* film of crystalline Nb$_{3}$ScC$_{4}$ on a-HfO$_{2}$, with 2 O/nm² at the interface: r²SCAN (remark: a learned potential made the glass; this method failed its lab check) eWF 3.651 eV
* film of crystalline HfN on a-HfO$_{2}$: r²SCAN (remark: a learned potential made the glass; this method failed its lab check) eWF 4.953 eV
* BiTi on amorphous HfO2: r²SCAN (remark: a learned potential made the glass; this method failed a lab check: effective work function on HfO₂) eWF 3.707 eV
* film of crystalline W$_{3}$MoN$_{4}$ on a-Al$_{2}$O$_{3}$: r²SCAN (remark: a learned potential made the glass; this method failed its lab check) eWF 5.119 eV
* film of crystalline Ru$_{3}$Re on a-Al$_{2}$O$_{3}$, with 2 O/nm² at the interface: r²SCAN (remark: a learned potential made the glass; this method failed its lab check) eWF 5.024 eV
* film of crystalline Hf$_{3}$TiN$_{4}$ on a-Al$_{2}$O$_{3}$, with 2 O/nm² at the interface: r²SCAN (remark: a learned potential made the glass; this method failed its lab check) eWF 3.830 eV
* film of crystalline MoW on a-ZrO$_{2}$, with 2 O/nm² at the interface: r²SCAN (remark: a learned potential made the glass; this method failed its lab check) eWF 4.058 eV
* crystalline Zr3ScN4 on amorphous ZrO2: r²SCAN (remark: a learned potential made the glass; this method failed its lab check) eWF 3.368 eV
* film of largely disordered Zr$_{3}$Ir on a-HfO$_{2}$, with 7 O/nm² at the interface: r²SCAN (remark: a learned potential made the glass; this method failed its lab check) eWF 3.467 eV
* film of largely disordered AgAl on a-Al$_{2}$O$_{3}$, with 7 O/nm² at the interface: r²SCAN (remark: a learned potential made the glass; this method failed its lab check) eWF 4.147 eV
* film of Mg on a-HfO$_{2}$: r²SCAN (remark: a learned potential made the glass; this method failed a lab check: effective work function on HfO₂) eWF 3.227 eV
* film of crystalline TiN on a-HfSiO$_{4}$, with 7 O/nm² at the interface: r²SCAN (remark: a learned potential made the glass; this method failed its lab check) eWF 5.818 eV